Y₃Cu₂Zn₄ (space group C2/m, no. 12), (001) facet, slab thickness = 7.6 Å | hybrid DFT (HSE06) | D(E) averaged from about 0.2 eV below to about 0.2 eV above EF: 0.786 states/eV per atom
Tl₂RuCl₂Br₄ (space group C2/m, no. 12), (110) facet, slab thickness = 5.7 Å | DFT (PBEsol) | D(E) averaged from about 0.2 eV below to about 0.2 eV above EF: 0.642 states/eV per atom | spin polarization P close to the Fermi level: -90.51 % | largest on-site spin moment: 1.197 μB
ScPd₄As₂ (space group P4₂/mnm, no. 136), (001) facet, slab thickness = 8.0 Å | hybrid DFT (HSE06) | D(E) averaged from about 0.2 eV below to about 0.2 eV above EF: 0.474 states/eV per atom
CoTe (space group P4/nmm, no. 129), sheet, 3 layers thick | TASK | D(E) averaged from about 0.2 eV below to about 0.2 eV above EF: 0.947 states/eV per atom
NbAu2 (space group P6/mmm), (11-20) surface, 9.2 Å film | DFT (PBEsol) | D(E) averaged from about 0.2 eV below to about 0.2 eV above EF: 0.987 states/eV per atom
Sc₂Cu₂Zn (space group P4/mbm, no. 127), (100) facet, slab thickness = 10.5 Å | mBEEF | D(E) averaged from about 0.2 eV below to about 0.2 eV above EF: 0.796 states/eV per atom
CaVGe₃ (space group P6₃/mmc, no. 194), (101̄0) facet, slab thickness = 21.3 Å | DFT (PBEsol) | D(E) averaged from about 0.2 eV below to about 0.2 eV above EF: 0.357 states/eV per atom
Sc₂HfCu (space group P4/mmm, no. 123), (110) facet, slab thickness = 4.4 Å | DFT (PBEsol) | D(E) averaged from about 0.2 eV below to about 0.2 eV above EF: 1.252 states/eV per atom
CaRuGa₂ (space group Pnma, no. 62), (100) facet, slab thickness = 11.0 Å | DFT (r2SCAN) | D(E) averaged from about 0.2 eV below to about 0.2 eV above EF: 0.469 states/eV per atom
Ti₂NbRh₃ (space group P4/mmm, no. 123), (110) facet, slab thickness = 4.1 Å | r2SCAN+SOC | D(E) averaged from about 0.2 eV below to about 0.2 eV above EF: 1.071 states/eV per atom
Sr₆PtBi₂ (space group P6̄2m, no. 189), (101̄0) facet, slab thickness = 22.9 Å | DFT (PBEsol) | D(E) averaged from about 0.2 eV below to about 0.2 eV above EF: 0.711 states/eV per atom
Ti₃Mo₂Pt (space group Cmmm, no. 65), (010) facet, slab thickness = 6.6 Å | MS-PBEl | D(E) averaged from about 0.2 eV below to about 0.2 eV above EF: 1.118 states/eV per atom
Ti₂Rh₃Cu, (10-10) film, ~7 Å thick ({211} of the parent cubic lattice), outermost Cu replaced by Mn | DFT (r2SCAN) | D(E) averaged from about 0.2 eV below to about 0.2 eV above EF: 0.718 states/eV per atom | spin polarization P close to the Fermi level: -10.35 % | largest on-site spin moment: 4.309 μB
V₅Mo₂ (space group C2/m, no. 12), (100) facet, slab thickness = 4.5 Å | DFT (r2SCAN) | D(E) averaged from about 0.2 eV below to about 0.2 eV above EF: 1.217 states/eV per atom
Ag2CuSbSe4 (space group I-42m), (100) surface, 5.7 Å film | DFT (PBEsol) | D(E) averaged from about 0.2 eV below to about 0.2 eV above EF: 0.487 states/eV per atom
UCuSb₂ (space group P4/nmm, no. 129) | DFT (r2SCAN) | D(E) averaged from about 0.2 eV below to about 0.2 eV above EF: 0.876 states/eV per atom | spin polarization P close to the Fermi level: 81.81 % | largest on-site spin moment: 2.461 μB
ScHfIrCu (space group F4̄3m, no. 216), (110) facet, slab thickness = 9.1 Å | r2SCAN+D3(BJ) | D(E) averaged from about 0.2 eV below to about 0.2 eV above EF: 0.670 states/eV per atom
Au3In3Sn2 (space group Pmm2), (110) surface, 7.1 Å film | WC | D(E) averaged from about 0.2 eV below to about 0.2 eV above EF: 0.484 states/eV per atom
NbMoSi (space group Pnma, no. 62), (001) facet, slab thickness = 12.0 Å | DFT (PBEsol) | D(E) averaged from about 0.2 eV below to about 0.2 eV above EF: 0.832 states/eV per atom
TiW₃N₄ (space group Imm2, no. 44), (100) facet, slab thickness = 4.3 Å | hybrid DFT (HSE06) | D(E) averaged from about 0.2 eV below to about 0.2 eV above EF: 0.547 states/eV per atom
Cd₄SnS₄Se (space group R3m, no. 160) | DFT (LDA) | D(E) averaged from about 0.2 eV below to about 0.2 eV above EF: 0.107 states/eV per atom
Li₂IrCl₆ (space group R3̄, no. 148), sheet, 2 layers thick | DFT (r2SCAN) | D(E) averaged from about 0.2 eV below to about 0.2 eV above EF: 0.460 states/eV per atom | spin polarization P close to the Fermi level: -86.87 % | largest on-site spin moment: 0.573 μB
In₃Sb₂ (space group P3̄m1, no. 164), (101̄0) facet, slab thickness = 4.2 Å | DFT (LDA) (remark: doubtful) | D(E) averaged from about 0.2 eV below to about 0.2 eV above EF: 0.684 states/eV per atom
TiMoN (space group I41md) | DFT (LDA) | D(E) averaged from about 0.2 eV below to about 0.2 eV above EF: 0.743 states/eV per atom